Simulation summary

crystal	system	method	remark	shift in adsorption energy vs. the clean surface (positive if weaker) [eV]
MoO2(acac)2 adsorbed on Mo(110) precovered with 14.3 Al per nm²	1.75 nm² cell, acac: acetylacetonate	optB88-vdW//rev-vdW-DF2	the same calculation in rev-vdW-DF2 missed its lab check on clean surfaces; an adsorbed state may be short-lived	0.55
NO adsorbed on Rh(111) precovered with 1.9 (EtCp) per nm²	1.57 nm² cell	optB88-vdW//rev-vdW-DF2	the same calculation in rev-vdW-DF2 missed its lab check on clean surfaces; the clean surface's cell may differ in width	-0.16
CH<sub>3</sub>OH on chd-precovered Ru(10-15) (1.2 chd/nm²)	1.69 nm² cell, chd: 1,3-cyclohexadiene	r²SCAN+rVV10//rev-vdW-DF2	the same calculation in rev-vdW-DF2 missed its lab check on clean surfaces; the clean surface's cell may differ in width	0.25
MoCl<sub>4</sub>* on Mo<sub>3</sub>Si(110) (Si-terminated) with 14.8 H per nm² pre-adsorbed	slab area 1.35 × 10⁻¹⁴ cm² per cell	r²SCAN+rVV10//rev-vdW-DF2	the same calculation in rev-vdW-DF2 missed its lab check on clean surfaces; an adsorbed state may be short-lived; it may split as it lands	-0.08